Simulation summary

According to PBEsol ΔSCF on r2SCAN+rVV10 geometries, a Cl atom (in Cl2Si; bonded to Si; one of 2 alike) of reacted SiCl2 (turned into CH3Cl2Si (with CH3 from the slab, on Si)) on α-cristobalite SiO2(101) with 2.4 OSiMe3 and 2.4 OH per nm² (coverage 0.61 per nm²) (remark: not checked against measurements; one of several forms of this termination; other products may be lower) has a Cl 2p3/2 core-electron binding energy shift (ΔCEBE) relative to Cl bound to Si in an isolated SiCl$_2$ molecule of -1.90 eV.
According to r2SCAN ΔSCF on r2SCAN+rVV10 geometries, a Cl atom (bonded to Nb; accepting 2 H bonds from N; one of 5 alike) of intact adsorbed NbCl5 on β-Si$_3$N$_4$ (0001) with surface densities of 6.0 nm⁻² for NH$_2$ and 6.0 nm⁻² for NH (surface concentration Γ = 0.67 nm⁻²) (remark: not checked against measurements; less sure, as electrons probably drifted into a level that the hole pulls down) has a core-level Cl 2p3/2 binding-energy shift relative to Cl bonded to Nb in gaseous NbCl$_5$, a mean over 5 such atoms of -2.76 eV and a final-state (screening) contribution to the Cl 2p3/2 binding-energy shift relative to Cl bonded to Nb in gaseous NbCl$_5$, averaged over 5 such atoms of -1.11 eV.
According to r2SCAN ΔSCF on r2SCAN+rVV10 geometries, a Cl atom (bonded to Zr; one of 4 alike) of intact adsorbed ZrCl4 on a-Si$_2$N$_2$O with 1.7 NH$_2$/nm², 3.4 OH/nm² and 3.4 NH/nm² (surface concentration Γ = 0.85 nm⁻²) (remark: not checked against measurements; one small patch, and a learned potential made the glass; the surface is metastable, as it has a lower form) has a Cl 2p3/2 core-electron binding energy shift (ΔCEBE) relative to Cl bound to Zr in an isolated ZrCl$_4$ molecule of -2.37 eV, a Cl 2p3/2 binding-energy shift excluding final-state relaxation, relative to Cl bound to Zr in gaseous ZrCl$_4$ of -1.50 eV and a final-state relaxation contribution to the Cl 2p3/2 chemical shift from chlorine bonded to zirconium in the free ZrCl$_4$ molecule of -0.87 eV.
At the r2SCAN ΔSCF on r2SCAN+rVV10 geometries level, a Cl atom (bonded to Zr; one of 3 alike) of intact adsorbed ZrCl4 on HfO$_2$($\bar{1}$11) (monoclinic, fluorinated, F coverage 18.3 nm⁻²) (surface concentration Γ = 0.76 nm⁻²) (remark: not checked against measurements; the surface is metastable, as it has a lower form; partly dissociated, with a bond stretched by over 18%) shows a Cl 2p3/2 core-electron binding energy shift (ΔCEBE) relative to Cl bound to Zr in an isolated ZrCl$_4$ molecule of -1.35 eV, a Cl 2p3/2 binding-energy shift excluding final-state relaxation, relative to Cl bound to Zr in gaseous ZrCl$_4$ of -0.40 eV and a final-state relaxation contribution to the Cl 2p3/2 chemical shift from chlorine bonded to zirconium in the free ZrCl$_4$ molecule of -0.95 eV.
According to RPBE ΔSCF on r2SCAN+rVV10 geometries, a Cl atom (bonded to 3 Ru of the surface) of the adsorbed product of the step TaCl5 → TaCl4* + Cl* on bare Ru(0001) (coverage 0.99 per nm²) (remark: not checked against measurements; the product may have lower forms) has a ΔE$_B$(Cl 2p3/2) + Φ(adsorbate-free surface), relative to the average over 5 Cl bonded to Ta in gaseous TaCl$_5$ of -2.09 eV.
According to PBEsol ΔSCF on r2SCAN+rVV10 geometries, a Cl atom (in Cl2Hf; bonded to Hf, and to Ta of the surface; one of 2 alike) of reacted HfCl4 (split into Cl2Hf (on Ta) and 2 × Cl (on Ta)) on bare θ-TaN(0001), ending in Ta (coverage 1.12 per nm²) (remark: not checked against measurements; the surface is metastable, as it has a lower form; other products may be lower) has a BE(Cl 2p3/2) + Φ(adsorbate-free surface) − BE(Cl 2p3/2, Cl bonded to Hf in HfCl$_4$ gas) of -1.83 eV.
At the PBEsol ΔSCF on r2SCAN+rVV10 geometries level, a Cl atom (bonded to Si; one of 4 alike) of intact adsorbed SiCl4 on AlN(10-10), with one OH on each top Al and one H on each top N (coverage 1.08 per nm²) (remark: not checked against measurements; the surface is metastable, as it has a lower form; at best metastable, as a reacted form is lower) shows a Cl 2p3/2 core-electron binding energy shift (ΔCEBE) relative to Cl bound to Si in an isolated SiCl$_4$ molecule of -3.52 eV.
At the r2SCAN ΔSCF on r2SCAN+rVV10 geometries level, a Cl atom (in Cl4Ta; bonded to Ta; one of 2 alike) of the adsorbed product of the step TaCl5 → TaCl4* + Cl* on adsorbate-free Pt(111) (surface concentration Γ = 0.94 nm⁻²) (remark: not checked against measurements; the program warned about the relaxation's electronic state; the product may have lower forms) shows a ΔE$_B$(Cl 2p3/2) + Φ(adsorbate-free surface), relative to the average over 5 Cl bonded to Ta in gaseous TaCl$_5$ of -2.21 eV, an initial-state part of the Cl 2p3/2 shift (relative to Cl bonded to Ta in gaseous TaCl5, a mean over 5 such atoms, after adding the adsorbate-free surface's work function) of -0.12 eV and a final-state (screening) part of the Cl 2p3/2 shift (relative to Cl bonded to Ta in gaseous TaCl5, a mean over 5 such atoms, after adding the adsorbate-free surface's work function) of -2.09 eV.